| Crystal | Symmetry | System | Functional | Remark | Result |
|---|---|---|---|---|---|
| 211 MAX phase AlTi$_2$C | - | vanadium on the Ti site, 1 of 16 replaced | optB86b-vdW | - | electronic density of states near the Fermi level (within about 0.4 eV) 0.410 states/eV per atom |
| monoclinic Sn$_4$Se$_4$S | Cm, monoclinic | - | DFT-HSE06 | - | calculated E$_{gap}$ 0.00 eV |
| monoclinic Hg$_2$As$_3$Br | C2/c, monoclinic | Zn on the Hg site (Zn$_{\mathrm{Hg}}$), 1 of 12 replaced | r2SCAN+D3(BJ) | doubtful: it includes the strain energy of another functional's geometry | substitutional energy -0.42 eV |
| tetragonal W$_2$La$_3$N$_6$ | I4/mmm, tetragonal | neutral La vacancy (V$_{\mathrm{La}}$) (9-fold site), calculated in a cell of 33 atoms | DFT-r2SCAN | - | electronic density of states near the Fermi level (within about 0.4 eV) 0.295 states/eV per atom |